Computed values

| Crystal | Symmetry | Case | Functional | Remark | Result |
|---|---|---|---|---|---|
| α-quartz SiO₂ | - | under biaxial strain of +1.2% in the (0001) plane | non-SCC DFTB (tight binding) | - | energy relative to the unstrained cell 0.828 meV/atom; mean in-plane stress, positive in tension 0.873 GPa |
| H2SeO3 | P1 | at 2 GPa | r²SCAN+D3(BJ) | - | volume 9.8 Å³/atom |
| TiZrHf₂N₄ | No. 25 | under biaxial strain of -1% in the (001) plane | PET-MAD-S 1.6 (machine-learned potential) | - | energy relative to the unstrained cell 3.222 meV/atom; mean in-plane stress, positive in tension -4.627 GPa |
| CoFeMn | No. 156 | uniaxial strain ∥ [11-20]: +2.4% | vdW-DF-cx | doubtful | net magnetic moment 0.09 μB/atom |
| SnGeSSe₃ | No. 156 | uniaxial strain ∥ [1-100]: -1% | revPBE+D3(BJ) | doubtful: it relaxed to a cell whose proportions differ from the given one's by over 8% | volume 22.5 Å³/atom |
| HfS2 | P42/nmc | - | SevenNet-l3i5 (machine-learned potential) | - | lowest optical phonon at the zone centre (negative if imaginary) 36.35 cm⁻¹ |
| GeS | - | two-dimensional (2D) nanosheet | GGA-PBE | - | mean distance to the nearest neighbour 2.423 Å; height between the outermost atoms 2.566 Å; lattice constant a 3.639 Å; mean distance from the S site to its 3 nearest neighbours 2.449 Å |
| monoclinic HfO2 | P21/c | -2% biaxial strain in the (001) plane | PW91 | - | energy relative to the unstrained cell 11.36 meV/atom; mean in-plane stress, positive in tension -8.035 GPa |
| K2CuAsCl6 | Fm-3m | - | SevenNet-l3i5 (machine-learned potential) | - | lowest optical phonon at the zone centre (negative if imaginary) -46.52 cm⁻¹ |
| Cd₃Hg₂S₂Se₃ | No. 160 | - | PET-OMat-S (machine-learned potential) | - | formation energy -0.43 eV/atom |
| Co2AgF6 | P42/mnm | - | PBE+U | - | volume 13.0 Å³/atom |
| AlCuSiO₄ | No. 24 | at p = 3 GPa | rSCAN | - | calculated smallest direct gap 1.431 eV |